First-principles data

When thermal ALD of Al3Ti on Al-terminated Al3Ti(110) from TiCpCl3, then AlI3, then H2 (doses: 10 Pa for 2 s then 100 Pa for 10 s then 100 Pa for 10 s, with 5 s purges) is calculated with a mean-field microkinetic model on RPBE//rev-vdW-DF2 (worse than guessing on published processes) (remark: this model missed its lab check; the model has no sink for the precursor's carbon, so any that stays limits growth; etching; that may be false, as this functional puts deposition too far uphill; the amount may depend on the film's assumed reach), the net areal density of Al atoms added per cycle at 300 °C is -11 atoms/nm², the net areal density of Ti atoms added per cycle at 300 °C is -3.8 atoms/nm², the net areal density of Al atoms added per cycle at 400 °C is -11 atoms/nm² and the net areal density of Ti atoms added per cycle at 400 °C is -3.8 atoms/nm².
We ran a mean-field microkinetic model on RPBE//rev-vdW-DF2 (worse than guessing on published processes) on thermal ALD of TiAl on Al-terminated γ-TiAl(110) from Ti(CH3)Cl3, then Al(N(CH3)2)3, then H2 (doses: 10 Pa for 2 s then 100 Pa for 10 s then 100 Pa for 10 s, with 5 s purges) (remark: this model missed its lab check; growth from the precursor alone may be false; the model has no sink for the precursor's carbon, so any that stays limits growth; saturation is unsure, as dense layers rebuild the surface; no growth of TiAl, with solid TiC favoured; that may be false, as this functional puts deposition too far uphill; the precursor alone deposits more if its residues can form a compound) and found that its net areal density of Al atoms added per cycle at 200 °C is 0.00 atoms/nm², its net areal density of Ti atoms added per cycle at 200 °C is 0.00 atoms/nm², its net areal density of Al atoms added per cycle at 300 °C is 0.00 atoms/nm² and its net areal density of Ti atoms added per cycle at 300 °C is 0.00 atoms/nm².
We ran a mean-field microkinetic model on rev-vdW-DF2 (worse than guessing on published processes) on AB-type thermal ALD of NiAl (A = Ni(acac)2, B = Al(CH3)3) on mixed Al/Ni-terminated NiAl(110) (doses: 10 Pa for 2 s then 100 Pa for 10 s, with 5 s purges, acac: acetylacetonate) (remark: this model missed its lab check; the model has no sink for the precursor's carbon, so any that stays limits growth; no growth of NiAl, with solid C favoured; that may be false, as this functional puts deposition too far uphill; not yet steady) and found that its net areal density of Al atoms added per cycle at 400 °C is 0.37 atoms/nm² and its net areal density of Ni atoms added per cycle at 400 °C is 0.00 atoms/nm².
We ran a mean-field microkinetic model on RPBE//rev-vdW-DF2 (worse than guessing on published processes) on thermal ALD of IrAl on Al/Ir-terminated IrAl(110) from Ir(EtCp)(cod), then AlH3(N(CH3)3) (doses: 10 Pa for 2 s then 100 Pa for 10 s, with 5 s purges, cod: 1,5-cyclooctadiene) (remark: this model missed its lab check; the model has no sink for the precursor's carbon, so any that stays limits growth; the cycles deposit an excess of the co-reactant's metal, with solid C favoured; the co-reactant alone keeps depositing its own metal) and found that its net areal density of Al atoms added per cycle at 100 °C is 2.5 atoms/nm², its net areal density of Ir atoms added per cycle at 100 °C is 0.00 atoms/nm², its net areal density of Al atoms added per cycle at 200 °C is 2400 atoms/nm², its net areal density of Ir atoms added per cycle at 200 °C is 0.00 atoms/nm², its net areal density of Al atoms added per cycle at 300 °C is 250000 atoms/nm² and its net areal density of Ir atoms added per cycle at 300 °C is 0.00 atoms/nm².
When thermal atomic layer deposition of Al3Ta from TaI5, followed by Al(CH3)3 and then H2, on the Al-terminated Al3Ta(110) surface (doses: 10 Pa for 2 s then 100 Pa for 10 s then 100 Pa for 10 s, with 5 s purges) is calculated with a mean-field microkinetic model on optB88-vdW//rev-vdW-DF2 (worse than guessing on published processes) (remark: this model missed its lab check; growth from the precursor alone may be false; saturation is unsure, as dense layers rebuild the surface; no growth of Al3Ta; that may be false, as this functional puts deposition too far uphill; not yet steady), the net areal density of Al atoms added per cycle at 100 °C is -0.035 atoms/nm² and the net areal density of Ta atoms added per cycle at 100 °C is 0.020 atoms/nm².
We ran a mean-field microkinetic model on RPBE//rev-vdW-DF2 (worse than guessing on published processes) on thermal ALD of RuAl on Al-terminated RuAl(100) from Ru(acac)2(CO)2, then Al(CH3)2Cl, then H2 (doses: 10 Pa for 2 s then 100 Pa for 10 s then 100 Pa for 10 s, with 5 s purges, acac: acetylacetonate) (remark: this model missed its lab check; the model has no sink for the precursor's carbon, so any that stays limits growth; saturation is unsure, as dense layers rebuild the surface; no growth of RuAl, with solid C favoured; that may be false, as this functional puts deposition too far uphill) and found that its net areal density of Al atoms added per cycle at 100 °C is 0.00 atoms/nm² and its net areal density of Ru atoms added per cycle at 100 °C is 0.00 atoms/nm².
We ran a mean-field microkinetic model on r2SCAN+rVV10//rev-vdW-DF2 (worse than guessing on published processes) on thermal ALD of CoAl on Al/Co-terminated CoAl(110) from CoCl2, then Al(CH3)3, then H2 (doses: 10 Pa for 2 s then 100 Pa for 10 s then 100 Pa for 10 s, with 5 s purges) (remark: this model missed its lab check; growth from the precursor alone may be false; the slab's lower magnetic state isn't used; self-limited growth, off the film's composition) and found that its net areal density of Al atoms added per cycle at 100 °C is 0.00 atoms/nm², its net areal density of Co atoms added per cycle at 100 °C is 9.5 atoms/nm², its net areal density of Al atoms added per cycle at 200 °C is 0.82 atoms/nm² and its net areal density of Co atoms added per cycle at 200 °C is 11 atoms/nm².
We ran a mean-field microkinetic model on RPBE//rev-vdW-DF2 (worse than guessing on published processes) on thermally activated (plasma-free) ALD of Al3Sc on Al3Sc(111) exposing both Al and Sc, exposures in the order ScCl3, Al(CH3)3, H2 (doses: 10 Pa for 2 s then 100 Pa for 10 s then 100 Pa for 10 s, with 5 s purges) (remark: this model missed its lab check; saturation is unsure, as dense layers rebuild the surface; self-limited growth, with solid C favoured) and found that its net areal density of Al atoms added per cycle at 400 °C is 0.93 atoms/nm² and its net areal density of Sc atoms added per cycle at 400 °C is 0.32 atoms/nm².
When thermal ALD of CuAl2 on Al-terminated θ-CuAl2(001) from Cu(P(CH3)3)Cp, then AlCl3, then H2 (doses: 10 Pa for 2 s then 100 Pa for 10 s then 100 Pa for 10 s, with 5 s purges) is calculated with a mean-field microkinetic model on RPBE//rev-vdW-DF2 (worse than guessing on published processes) (remark: this model missed its lab check; the precursor already loosens a ligand as it lands; the model has no sink for the precursor's carbon, so any that stays limits growth; some by-products' volatility is assumed; saturation is unsure, as dense layers rebuild the surface; no growth of CuAl2, with solid C favoured; that may be false, as this functional puts deposition too far uphill), the net areal density of Al atoms added per cycle at 400 °C is 0.00 atoms/nm² and the net areal density of Cu atoms added per cycle at 400 °C is 0.12 atoms/nm².
We ran a mean-field microkinetic model on optB88-vdW//rev-vdW-DF2 (worse than guessing on published processes) on thermal ALD of RhAl on Al/Rh-terminated RhAl(110) from Rh(Me-amd)(CO)2, then Al(CH3)2Cl, then H2 (doses: 10 Pa for 2 s then 100 Pa for 10 s then 100 Pa for 10 s, with 5 s purges, Me-amd: N,N'-dimethylacetamidinate) (remark: this model missed its lab check; growth from the precursor alone may be false; the precursor already loosens a ligand as it lands; the model has no sink for the precursor's carbon, so any that stays limits growth; unlimited, CVD-like growth from an endless supply of gas, off the film's composition, with solid C favoured) and found that its net areal density of Al atoms added per cycle at 200 °C is 57 atoms/nm², its net areal density of Rh atoms added per cycle at 200 °C is 340 atoms/nm², its net areal density of Al atoms added per cycle at 300 °C is 270 atoms/nm² and its net areal density of Rh atoms added per cycle at 300 °C is 8900 atoms/nm².